Relaxed structures from a DFT study of an O vacancy near the interface of GeO2 on Ge(001)

They can include metastable forms and reference structures, such as a clean host or a free molecule. Learned potentials proposed many of the starting structures, and made any amorphous part.

A reaction's end (Ge124H8O63), relaxed in r2SCAN:
195
Lattice="11.3532 0 0 0 11.3532 0 0.4811 -0.3806 28.5721" pbc="T T T"
O 5.023 4.813 0.108
H 4.358 9.269 0.056
O 5.799 0.575 0.557
O 3.16 2.838 0.818
O 8.57 8.232 0.786
H 11.142 5.44 1.022
Ge 7.212 1.372 1.3
Ge 2.031 7.434 1.283
Ge 9.756 9.474 1.308
Ge 1.962 1.657 1.413
Ge 4.283 4.03 1.515
Ge 10.181 4.366 1.526
Ge 3.861 9.168 1.48
Ge 7.448 7.113 1.66
Ge 8.598 11.194 2.644
Ge 0.178 2.753 2.746
Ge 2.944 5.638 2.747
Ge 0.19 8.397 2.651
Ge 3.041 11.183 2.686
Ge 5.913 2.786 2.827
Ge 5.729 8.358 2.857
Ge 8.738 5.597 3.025
Ge 4.475 1.26 4.15
Ge 10.063 1.272 4.083
Ge 1.514 9.888 4.14
Ge 1.545 4.204 4.188
Ge 7.177 9.869 4.169
Ge 7.251 4.174 4.314
Ge 4.388 6.917 4.28
Ge 10.209 7.053 4.265
Ge 3.012 2.734 5.53
Ge 8.699 2.698 5.6
Ge 2.949 8.435 5.58
Ge 8.667 8.467 5.567
Ge 0.103 11.264 5.585
Ge 0.193 5.591 5.684
Ge 5.805 5.553 5.712
Ge 5.838 11.265 5.657
Ge 1.555 1.346 6.965
Ge 10.089 4.151 7.032
Ge 7.259 7.039 7.011
Ge 4.383 9.837 7.022
Ge 10.053 9.86 7.043
Ge 7.27 1.323 7.057
Ge 4.383 4.114 7.067
Ge 1.593 7.019 7.074
Ge 2.958 -0.071 8.403
Ge 0.165 2.744 8.44
Ge 8.657 5.597 8.415
Ge 5.825 8.432 8.442
Ge 11.483 8.427 8.45
Ge 8.66 -0.087 8.494
Ge 5.834 2.729 8.466
Ge 2.996 5.58 8.483
Ge 7.242 4.2 9.846
Ge 1.559 9.862 9.838
Ge 4.378 1.321 9.853
Ge 10.103 1.339 9.884
Ge 1.561 4.155 9.89
Ge 4.428 7.011 9.884
Ge 10.057 6.999 9.866
Ge 7.218 9.847 9.898
Ge 8.678 2.806 11.249
Ge 5.752 -0.099 11.288
Ge 11.514 -0.105 11.29
Ge 3.001 2.745 11.308
Ge 5.829 5.582 11.303
Ge 11.48 5.583 11.279
Ge 8.643 8.416 11.303
Ge 2.996 8.47 11.258
Ge 7.177 1.409 12.58
Ge 1.562 7.044 12.63
Ge 1.611 1.275 12.716
Ge 4.4 4.191 12.746
Ge 10.08 4.183 12.737
Ge 7.212 7.007 12.737
Ge 10.091 9.831 12.706
Ge 4.348 9.866 12.782
Ge 8.579 -0.015 13.924
Ge 5.817 2.736 14.14
Ge 11.556 2.71 14.069
Ge 2.959 5.678 14.089
Ge 11.567 8.412 14.131
Ge 8.655 5.623 14.153
Ge 5.762 8.417 14.163
Ge 2.948 -0.096 14.298
Ge 10.063 1.264 15.365
Ge 7.231 9.923 15.39
Ge 1.582 4.2 15.451
Ge 7.241 4.172 15.541
Ge 10.135 7.007 15.553
Ge 4.465 1.312 15.667
Ge 4.282 7.079 15.658
Ge 1.527 9.788 15.764
Ge 9.102 8.97 16.59
Ge 10.839 10.763 16.732
Ge 8.945 2.903 16.75
Ge 3.299 3.155 16.862
Ge 11.315 5.318 16.879
Ge 5.659 5.483 16.864
Ge 5.924 -0.156 16.995
O 10.067 4.139 17.302
Ge 2.987 8.476 17.348
O 4.485 4.305 17.521
H 6.877 0.728 17.8
O 2.461 0.062 17.878
H 2.307 1.009 18.098
H 0.576 5.669 18.216
O 6.478 6.361 18.173
O 8.395 8.823 18.222
O 8.514 2.119 18.286
O 2.392 2.657 18.335
O 10.756 0.13 18.38
H 1.953 10.918 18.541
O 2.126 7.486 18.634
Ge 4.645 9.847 18.615
O 10.711 7.529 19.337
O 6.872 3.874 19.564
O 5.586 8.678 19.617
Ge 6.397 7.148 19.737
Ge 9.196 8.361 19.697
O 1.079 9.797 19.745
Ge 8.359 2.951 19.804
Ge 0.976 8.037 19.841
Ge 10.984 10.799 19.96
Ge 2.686 2.844 20.069
O 9.803 3.867 20.128
O 3.965 3.99 20.273
O 7.999 7.367 20.461
Ge 4.152 -0.075 20.598
O 9.677 9.806 20.582
O 2.958 1.229 20.656
Ge 5.608 4.316 20.709
O 1.287 3.598 20.755
O 5.659 6.05 20.909
O 11.388 0.766 20.991
O 8.135 1.822 21.117
O 5.685 0.588 21.186
Ge 11.028 3.828 21.368
O 1.248 7.626 21.514
O 3.563 10.122 21.791
Ge 6.636 1.775 22.029
O 10.933 5.423 22.015
O 5.958 3.396 22.158
O 5.721 8.332 22.568
Ge 11.141 1.08 22.696
O 10.637 2.751 22.683
Ge 0.433 6.712 22.784
Ge 4.434 9.423 23.115
O 9.962 -0.037 23.266
O 3.326 2.701 23.425
O 10.439 7.528 23.599
O 1.203 0.911 23.706
O 7.031 1.378 23.665
O 7.716 6.36 23.73
H 3.902 3.403 23.754
Ge 6.127 7.119 23.789
O 1.705 6.212 23.881
O 4.679 6.088 23.965
O 3.23 8.574 24.056
O 5.019 10.753 24.093
Ge 2.095 2.165 24.539
Ge 3.193 6.897 24.539
Ge 6.552 0.003 24.616
Ge 9.252 6.69 24.615
O 7.91 10.247 24.675
O 1.058 3.521 24.894
Ge 9.492 11.008 24.931
O 10.097 5.224 25.079
O 6.027 8.192 25.183
O 10.513 9.743 25.541
H 9.456 0.895 25.798
O 2.862 1.454 25.939
Ge 11.278 4.281 25.97
O 8.749 7.597 26.04
O 6.393 0.64 26.242
O 3.092 6.7 26.276
Ge 7.104 8 26.532
O 1.722 10.151 26.491
O 10.398 2.99 26.778
O 0.454 7.702 26.924
Ge 11.54 9.422 26.891
Ge 2.67 0.137 27.056
O 0.88 5.081 27.21
O 6.395 6.603 27.297
Ge 1.748 6.611 27.426
O 6.919 9.446 27.501
O 4.2 10.759 27.486
Ge 5.942 10.926 27.54
O 8.138 4.361 27.637
Ge 9.372 3.229 28.196
Ge 6.962 5.403 28.442
O 10.807 9.915 28.408
O 1.781 0.695 28.457
O 8.609 1.66 28.505

A reaction's end (Ge124H8O63), relaxed in r2SCAN:
195
Lattice="11.3532 0 0 0 11.3532 0 0.4811 -0.3806 28.5721" pbc="T T T"
O 5.003 4.841 0.117
H 4.363 9.277 0.054
O 5.792 0.544 0.625
O 3.167 2.827 0.82
O 8.577 8.231 0.79
H 11.137 5.423 0.996
Ge 7.217 1.36 1.322
Ge 2.048 7.435 1.265
Ge 9.767 9.467 1.322
Ge 1.961 1.65 1.407
Ge 4.282 4.026 1.515
Ge 10.178 4.363 1.536
Ge 3.87 9.167 1.478
Ge 7.457 7.109 1.664
Ge 0.2 8.379 2.646
Ge 0.177 2.744 2.744
Ge 2.939 5.631 2.74
Ge 3.041 11.176 2.682
Ge 8.603 11.181 2.656
Ge 5.917 2.784 2.829
Ge 5.732 8.35 2.855
Ge 8.743 5.596 3.034
Ge 4.475 1.252 4.143
Ge 10.065 1.259 4.083
Ge 1.516 9.873 4.134
Ge 1.544 4.192 4.184
Ge 7.178 9.855 4.171
Ge 7.253 4.166 4.315
Ge 4.388 6.902 4.27
Ge 10.217 7.044 4.269
Ge 3.007 2.716 5.524
Ge 8.694 2.679 5.596
Ge 2.946 8.413 5.569
Ge 8.665 8.45 5.566
Ge 0.101 11.244 5.579
Ge 5.797 5.536 5.707
Ge 0.189 5.569 5.683
Ge 5.831 11.247 5.651
Ge 1.551 1.323 6.957
Ge 10.084 4.126 7.026
Ge 7.252 7.018 7.004
Ge 4.378 9.81 7.008
Ge 10.05 9.84 7.039
Ge 7.264 1.299 7.051
Ge 4.377 4.093 7.06
Ge 1.59 6.996 7.068
Ge 2.948 -0.109 8.386
Ge 0.156 2.714 8.431
Ge 8.643 5.566 8.401
Ge 5.814 8.405 8.432
Ge 11.472 8.397 8.44
Ge 8.652 -0.113 8.487
Ge 5.822 2.698 8.457
Ge 2.986 5.551 8.477
Ge 4.363 1.277 9.832
Ge 7.235 4.164 9.833
Ge 10.041 6.965 9.849
Ge 1.552 9.826 9.826
Ge 10.094 1.308 9.878
Ge 1.549 4.123 9.881
Ge 4.421 6.978 9.874
Ge 7.209 9.816 9.886
Ge 8.667 2.773 11.242
Ge 2.981 8.427 11.248
Ge 5.743 -0.131 11.272
Ge 11.504 -0.145 11.276
Ge 2.978 2.686 11.284
Ge 5.816 5.536 11.286
Ge 11.453 5.544 11.263
Ge 8.624 8.374 11.288
Ge 7.162 1.379 12.57
Ge 1.538 6.994 12.61
Ge 1.579 1.24 12.714
Ge 4.384 4.12 12.703
Ge 10.065 4.144 12.737
Ge 7.201 6.952 12.721
Ge 10.071 9.795 12.681
Ge 4.343 9.825 12.756
Ge 8.565 -0.053 13.9
Ge 2.903 5.553 14.024
Ge 5.807 2.709 14.134
Ge 11.519 2.663 14.084
Ge 5.736 8.354 14.128
Ge 11.524 8.357 14.105
Ge 8.64 5.578 14.16
Ge 2.951 -0.129 14.267
Ge 7.232 9.854 15.333
Ge 10.017 1.223 15.382
Ge 1.577 4.11 15.477
Ge 4.242 6.927 15.532
Ge 7.232 4.127 15.565
Ge 10.128 6.946 15.568
Ge 4.456 1.283 15.652
Ge 1.509 9.735 15.688
Ge 9.107 8.934 16.56
Ge 10.851 10.727 16.707
Ge 8.898 2.842 16.82
Ge 5.93 -0.215 16.917
Ge 3.288 3.071 16.925
Ge 11.303 5.241 16.893
Ge 5.62 5.437 16.858
Ge 2.896 8.266 17.149
O 10.046 4.074 17.321
O 4.463 4.267 17.545
H 6.858 0.592 17.822
O 6.357 6.494 18.088
H 0.547 5.575 18.24
O 8.375 8.869 18.186
O 10.774 0.108 18.341
Ge 4.569 9.626 18.268
O 8.409 2.145 18.382
O 2.452 2.564 18.392
O 2.061 7.385 18.531
O 3.469 10.742 19.186
O 10.637 7.479 19.284
H 2.603 10.336 19.429
O 5.496 8.792 19.54
O 6.807 4.024 19.604
Ge 6.318 7.257 19.671
Ge 9.165 8.385 19.662
O 1.077 9.688 19.674
H 5.395 0.618 19.751
Ge 0.925 7.933 19.757
Ge 8.239 3.029 19.88
Ge 11.045 10.768 19.911
Ge 2.652 2.92 20.099
O 9.695 3.932 20.197
O 3.961 4.032 20.384
O 7.918 7.44 20.407
O 9.714 9.805 20.54
O 1.207 3.755 20.601
Ge 5.575 4.491 20.784
O 5.513 6.231 20.839
Ge 4.359 0.416 20.855
O 11.509 0.712 20.935
O 2.905 1.421 20.916
O 7.911 1.913 21.186
Ge 10.996 3.856 21.36
O 1.226 7.527 21.422
O 3.913 10.29 21.712
O 5.333 1.107 22.188
O 10.899 5.383 22.163
O 6.149 3.868 22.321
Ge 6.647 2.18 22.392
Ge 11.308 1.058 22.641
O 10.669 2.68 22.601
O 5.873 8.468 22.596
Ge 0.446 6.72 22.786
Ge 4.618 9.606 23.138
O 10.187 -0.099 23.251
O 1.408 0.999 23.606
O 3.416 3.005 23.603
O 10.488 7.572 23.624
O 7.768 6.425 23.732
Ge 6.191 7.207 23.787
O 4.709 6.212 23.923
O 1.769 6.325 23.864
O 3.316 8.727 23.939
O 7.217 1.726 23.973
H 3.748 3.838 23.96
O 5.151 10.789 24.325
Ge 3.246 7.071 24.486
Ge 2.155 2.271 24.552
Ge 9.287 6.747 24.639
Ge 6.641 0.241 24.72
O 7.981 10.462 24.666
Ge 9.607 -0.248 24.905
O 0.961 3.506 24.861
O 10.096 5.278 25.148
O 6.065 8.226 25.213
O 10.477 9.776 25.611
H 9.689 1.038 25.699
O 2.869 1.512 25.958
Ge 11.288 4.32 25.997
O 8.772 7.64 26.069
O 3.125 6.881 26.23
O 6.461 0.746 26.39
O 1.725 10.191 26.468
Ge 7.127 8.027 26.564
O 10.426 3.035 26.834
Ge 11.554 9.458 26.916
Ge 2.683 0.17 27.045
O 0.459 7.735 26.955
O 0.991 5.11 27.16
O 6.413 6.626 27.321
Ge 1.8 6.67 27.386
O 6.934 9.474 27.529
O 4.206 10.79 27.5
Ge 5.949 10.947 27.58
O 8.114 4.34 27.653
Ge 9.357 3.227 28.223
O 1.781 0.705 28.45
O 8.621 1.645 28.529
Ge 6.959 5.406 28.452
O 10.855 9.934 28.456

A reaction's end (Ge124H8O63), relaxed in r2SCAN:
195
Lattice="11.3532 0 0 0 11.3532 0 0.4811 -0.3806 28.5721" pbc="T T T"
O 5.023 4.813 0.108
H 4.358 9.269 0.056
O 5.799 0.575 0.557
O 3.16 2.837 0.818
O 8.57 8.232 0.786
H 11.142 5.44 1.022
Ge 7.212 1.372 1.3
Ge 2.031 7.434 1.283
Ge 9.757 9.474 1.308
Ge 1.962 1.656 1.413
Ge 4.283 4.03 1.515
Ge 10.181 4.366 1.526
Ge 3.862 9.167 1.48
Ge 7.448 7.113 1.66
Ge 8.598 11.193 2.644
Ge 0.178 2.753 2.746
Ge 2.944 5.638 2.747
Ge 0.19 8.397 2.651
Ge 3.042 11.183 2.686
Ge 5.913 2.786 2.828
Ge 5.729 8.358 2.857
Ge 8.738 5.597 3.025
Ge 4.475 1.26 4.15
Ge 10.063 1.272 4.083
Ge 1.514 9.887 4.14
Ge 1.545 4.204 4.189
Ge 7.177 9.868 4.169
Ge 7.251 4.173 4.314
Ge 4.388 6.917 4.28
Ge 10.209 7.052 4.265
Ge 3.012 2.734 5.53
Ge 8.7 2.698 5.6
Ge 2.949 8.434 5.58
Ge 8.668 8.467 5.568
Ge 0.103 11.263 5.585
Ge 0.193 5.591 5.684
Ge 5.805 5.552 5.712
Ge 5.838 11.264 5.657
Ge 1.556 1.346 6.965
Ge 10.089 4.15 7.032
Ge 7.259 7.038 7.012
Ge 4.383 9.837 7.022
Ge 10.053 9.859 7.043
Ge 7.27 1.323 7.057
Ge 4.383 4.114 7.067
Ge 1.593 7.019 7.074
Ge 2.958 -0.072 8.403
Ge 0.166 2.743 8.44
Ge 8.657 5.597 8.415
Ge 5.825 8.432 8.442
Ge 11.483 8.427 8.45
Ge 8.66 -0.087 8.494
Ge 5.834 2.729 8.466
Ge 2.996 5.579 8.483
Ge 7.242 4.2 9.847
Ge 1.559 9.862 9.838
Ge 4.378 1.321 9.853
Ge 10.103 1.338 9.884
Ge 1.561 4.155 9.89
Ge 4.428 7.011 9.884
Ge 10.058 6.999 9.866
Ge 7.218 9.847 9.898
Ge 8.678 2.806 11.249
Ge 5.752 -0.1 11.288
Ge 11.514 -0.105 11.29
Ge 3.001 2.745 11.308
Ge 5.829 5.582 11.303
Ge 11.481 5.583 11.279
Ge 8.644 8.416 11.303
Ge 2.996 8.469 11.258
Ge 7.177 1.409 12.58
Ge 1.562 7.044 12.63
Ge 1.611 1.275 12.716
Ge 4.4 4.191 12.746
Ge 10.08 4.182 12.737
Ge 7.212 7.007 12.737
Ge 10.091 9.831 12.706
Ge 4.348 9.866 12.782
Ge 8.579 -0.016 13.924
Ge 5.817 2.736 14.141
Ge 11.556 2.71 14.069
Ge 2.959 5.677 14.089
Ge 11.567 8.411 14.131
Ge 8.655 5.623 14.153
Ge 5.762 8.417 14.163
Ge 2.949 -0.096 14.298
Ge 10.063 1.264 15.365
Ge 7.231 9.922 15.39
Ge 1.582 4.2 15.451
Ge 7.241 4.171 15.541
Ge 10.135 7.007 15.553
Ge 4.465 1.312 15.667
Ge 4.282 7.079 15.658
Ge 1.527 9.787 15.764
Ge 9.102 8.97 16.59
Ge 10.839 10.763 16.732
Ge 8.945 2.902 16.75
Ge 3.299 3.155 16.862
Ge 11.315 5.318 16.879
Ge 5.659 5.483 16.864
Ge 5.924 -0.156 16.995
O 10.066 4.139 17.302
Ge 2.987 8.476 17.348
O 4.485 4.305 17.521
H 6.877 0.728 17.799
O 2.462 0.063 17.878
H 2.307 1.01 18.097
H 0.577 5.668 18.216
O 6.478 6.361 18.173
O 8.395 8.822 18.222
O 8.514 2.119 18.286
O 2.392 2.657 18.335
O 10.757 0.13 18.38
H 1.954 10.919 18.542
O 2.125 7.486 18.633
Ge 4.645 9.847 18.615
O 10.711 7.529 19.337
O 6.871 3.873 19.564
O 5.587 8.678 19.617
Ge 6.397 7.148 19.737
Ge 9.196 8.361 19.697
O 1.08 9.796 19.744
Ge 8.359 2.951 19.804
Ge 0.976 8.037 19.841
Ge 10.985 10.798 19.96
Ge 2.686 2.844 20.069
O 9.803 3.867 20.129
O 3.965 3.99 20.273
O 7.999 7.367 20.461
Ge 4.152 -0.076 20.598
O 9.678 9.806 20.582
O 2.959 1.229 20.656
Ge 5.608 4.316 20.709
O 1.287 3.598 20.755
O 5.659 6.049 20.909
O 11.389 0.765 20.991
O 8.135 1.822 21.117
O 5.685 0.588 21.186
Ge 11.028 3.828 21.368
O 1.249 7.625 21.514
O 3.563 10.121 21.791
Ge 6.636 1.775 22.029
O 10.933 5.423 22.016
O 5.958 3.396 22.158
O 5.722 8.332 22.567
Ge 11.141 1.08 22.696
O 10.637 2.75 22.683
Ge 0.433 6.712 22.784
Ge 4.435 9.423 23.115
O 9.962 -0.037 23.266
O 3.326 2.7 23.425
O 10.439 7.528 23.599
O 1.203 0.911 23.706
O 7.031 1.378 23.665
O 7.716 6.36 23.73
H 3.902 3.401 23.754
Ge 6.128 7.119 23.789
O 1.705 6.212 23.882
O 4.679 6.088 23.965
O 3.23 8.574 24.056
O 5.019 10.753 24.093
Ge 2.095 2.165 24.539
Ge 3.193 6.897 24.539
Ge 6.552 0.003 24.616
Ge 9.253 6.69 24.615
O 7.91 10.247 24.675
O 1.058 3.521 24.894
Ge 9.493 11.008 24.931
O 10.097 5.224 25.079
O 6.028 8.192 25.183
O 10.513 9.742 25.541
H 9.457 0.895 25.798
O 2.862 1.454 25.939
Ge 11.279 4.281 25.97
O 8.749 7.597 26.041
O 6.393 0.64 26.242
O 3.092 6.7 26.276
Ge 7.105 8 26.532
O 1.722 10.151 26.49
O 10.398 2.99 26.778
O 0.454 7.702 26.924
Ge 11.54 9.422 26.891
Ge 2.671 0.137 27.056
O 0.88 5.081 27.21
O 6.396 6.603 27.297
Ge 1.749 6.61 27.426
O 6.919 9.446 27.501
O 4.2 10.759 27.486
Ge 5.942 10.926 27.54
O 8.138 4.361 27.637
Ge 9.372 3.229 28.196
Ge 6.962 5.403 28.443
O 10.808 9.914 28.408
O 1.781 0.695 28.457
O 8.609 1.66 28.505

A reaction's end (Ge124H8O63), relaxed in r2SCAN:
195
Lattice="11.3532 0 0 0 11.3532 0 0.4811 -0.3806 28.5721" pbc="T T T"
O 5.004 4.808 0.109
H 4.352 9.267 0.06
O 5.784 0.565 0.553
O 3.14 2.827 0.822
O 8.556 8.225 0.788
H 11.133 5.429 1.022
Ge 7.196 1.363 1.296
Ge 2.018 7.431 1.272
Ge 9.741 9.47 1.304
Ge 1.95 1.643 1.43
Ge 4.264 4.021 1.514
Ge 10.168 4.357 1.523
Ge 3.85 9.161 1.481
Ge 7.434 7.103 1.658
Ge 0.178 8.392 2.644
Ge 8.581 11.186 2.644
Ge 0.161 2.745 2.749
Ge 2.926 5.633 2.742
Ge 3.034 11.173 2.696
Ge 5.898 2.778 2.824
Ge 5.715 8.348 2.857
Ge 8.726 5.59 3.022
Ge 10.045 1.264 4.084
Ge 1.5 9.879 4.141
Ge 4.466 1.252 4.153
Ge 1.529 4.197 4.187
Ge 7.163 9.858 4.167
Ge 7.236 4.166 4.31
Ge 4.372 6.907 4.278
Ge 10.196 7.046 4.26
Ge 2.997 2.725 5.528
Ge 8.682 2.691 5.6
Ge 2.935 8.425 5.58
Ge 8.654 8.458 5.565
Ge 11.441 11.256 5.584
Ge 5.789 5.543 5.709
Ge 0.177 5.583 5.681
Ge 5.826 11.252 5.657
Ge 1.539 1.339 6.965
Ge 10.072 4.144 7.031
Ge 7.243 7.03 7.009
Ge 4.369 9.828 7.022
Ge 10.039 9.85 7.041
Ge 7.256 1.31 7.055
Ge 4.368 4.102 7.063
Ge 1.578 7.008 7.072
Ge 2.941 -0.081 8.402
Ge 0.149 2.739 8.44
Ge 8.638 5.588 8.415
Ge 5.811 8.424 8.442
Ge 11.466 8.415 8.446
Ge 8.649 -0.094 8.492
Ge 5.814 2.71 8.462
Ge 2.982 5.567 8.478
Ge 7.226 4.176 9.836
Ge 1.546 9.846 9.834
Ge 4.354 1.312 9.858
Ge 10.092 1.329 9.884
Ge 1.543 4.155 9.891
Ge 4.417 6.993 9.878
Ge 10.038 6.993 9.865
Ge 7.206 9.844 9.896
Ge 8.665 2.795 11.248
Ge 5.735 -0.106 11.288
Ge 11.506 -0.117 11.286
Ge 2.973 2.74 11.313
Ge 5.812 5.55 11.29
Ge 11.462 5.583 11.282
Ge 2.98 8.446 11.25
Ge 8.63 8.414 11.302
Ge 7.157 1.407 12.581
Ge 1.544 7.039 12.643
Ge 1.585 1.268 12.723
Ge 10.069 4.172 12.735
Ge 7.205 6.97 12.706
Ge 10.08 9.835 12.709
Ge 4.371 4.185 12.752
Ge 4.341 9.832 12.765
Ge 8.551 -0.028 13.921
Ge 5.803 2.746 14.142
Ge 11.515 2.69 14.085
Ge 8.666 5.633 14.147
Ge 2.918 5.657 14.11
Ge 5.735 8.342 14.126
Ge 11.554 8.418 14.148
Ge 2.953 -0.112 14.268
Ge 7.233 9.819 15.316
Ge 9.994 1.275 15.39
Ge 1.56 4.155 15.477
Ge 7.211 4.223 15.523
Ge 4.479 1.266 15.641
Ge 10.152 6.994 15.579
Ge 4.216 7.092 15.671
Ge 1.516 9.822 15.761
Ge 9.115 8.966 16.587
Ge 8.861 2.934 16.765
Ge 10.828 10.804 16.75
Ge 3.258 3.04 16.865
Ge 11.303 5.284 16.912
Ge 5.602 5.5 16.868
Ge 5.947 11.087 16.91
O 9.994 4.162 17.305
O 4.57 4.14 17.445
Ge 2.961 8.541 17.374
H 7.07 0.518 17.587
O 6.311 6.41 18.215
O 8.373 8.845 18.205
O 8.3 2.258 18.321
H 0.55 5.614 18.261
O 10.737 0.189 18.383
O 2.432 2.571 18.362
H 5.313 2.845 18.488
O 2.101 7.481 18.59
Ge 4.665 9.878 18.642
H 6.38 1.773 18.71
O 5.493 2.033 19.003
O 10.679 7.528 19.308
Ge 9.187 8.4 19.684
O 5.573 8.729 19.662
O 1.099 9.775 19.657
O 7.117 4.261 19.801
Ge 6.36 7.179 19.794
Ge 0.949 8.034 19.806
Ge 8.414 3.077 19.87
Ge 11.057 10.811 19.932
Ge 2.791 2.875 20.055
O 10.007 3.726 20.055
O 4.022 4.113 20.17
O 7.984 7.417 20.458
O 9.716 9.84 20.544
Ge 4.204 -0.012 20.624
O 3.091 1.334 20.8
O 1.423 3.652 20.794
Ge 5.634 4.393 20.764
O 11.507 0.727 21.005
O 5.617 6.133 21.01
O 8.104 1.892 21.112
O 5.754 0.408 21.381
Ge 11.149 3.799 21.372
O 1.214 7.622 21.481
O 3.56 10.134 21.749
Ge 6.618 1.769 22.037
O 10.933 5.389 22.01
O 5.859 3.353 22.148
O 5.727 8.391 22.576
Ge 11.208 1.046 22.7
O 10.714 2.72 22.67
Ge 0.41 6.709 22.759
Ge 4.422 9.473 23.101
O 9.998 -0.051 23.246
O 3.354 2.725 23.505
O 10.408 7.518 23.568
O 7.034 1.423 23.686
O 7.688 6.369 23.714
O 1.242 0.895 23.753
H 3.904 3.44 23.846
Ge 6.106 7.149 23.771
O 4.655 6.118 23.944
O 1.683 6.238 23.867
O 3.212 8.605 24.025
O 4.987 10.77 24.138
Ge 3.171 6.932 24.515
Ge 6.537 0.033 24.608
Ge 2.1 2.176 24.581
Ge 9.227 6.689 24.597
O 7.894 10.271 24.641
O 1.042 3.528 24.897
Ge 9.482 11.017 24.902
O 10.073 5.224 25.071
O 6.006 8.194 25.186
O 10.478 9.745 25.543
H 9.453 0.913 25.757
O 2.836 1.488 26.009
Ge 11.258 4.289 25.965
O 8.73 7.59 26.028
O 6.394 0.643 26.248
O 3.067 6.729 26.254
Ge 7.088 7.994 26.526
O 1.696 10.161 26.483
O 10.384 2.995 26.778
O 11.781 7.713 26.931
Ge 11.513 9.433 26.887
Ge 2.656 0.128 27.073
O 0.86 5.094 27.203
O 6.38 6.6 27.3
Ge 1.731 6.623 27.408
O 6.91 9.439 27.5
O 4.189 10.744 27.482
Ge 5.932 10.919 27.531
O 8.118 4.352 27.639
Ge 9.356 3.223 28.194
Ge 6.944 5.397 28.441
O 10.782 9.92 28.408
O 1.768 0.647 28.491
O 8.6 1.652 28.507
